Simulation summary

[vdW-DF2] trifluoroacetylacetone (enol) adsorbed on bare Rh(111), coverage 1.01 per nm², intact (remark: the same calculation in r2SCAN+rVV10 missed its lab check): adsorption energy (negative if bound) = -0.71 eV
[r2SCAN ΔSCF on r2SCAN+rVV10 geometries] bare Mo(110), C atom (in C2H4; bonded to 2 H and C, and to 3 Mo of the surface) of the adsorbed product of the step Et* → CH2=CH2* + H* (earlier: Et is adsorbed alone), coverage 0.89 per nm² (remark: the product may have lower forms): core-level C 1s binding energy (from the Fermi level, calibrated to one measured line) = 284.33 eV
[DFT (r2SCAN)] wurtzite AlN with 12.5% Zn and 4.17% Mo on the cation sublattice, stress-free, Al₄₀Zn₆Mo₂N₄₈ SQS supercell, one configuration, monodomain (remark: not checked against measurements): piezoelectric constant e33 = 1.51 C/m², piezoelectric constant e31 = -0.54 C/m², piezoelectric constant e15 = -0.26 C/m², piezoelectric constant e31,f of a clamped film = -1.03 C/m²
[r2SCAN-D4//ωB97X-D3(BJ)] the gas-phase dissociative ionization e⁻ + MnOCl → MnO⁺ + Cl + 2 e⁻ (remark: not checked against measurements): thermochemical threshold energy at 0 K = 12.49 eV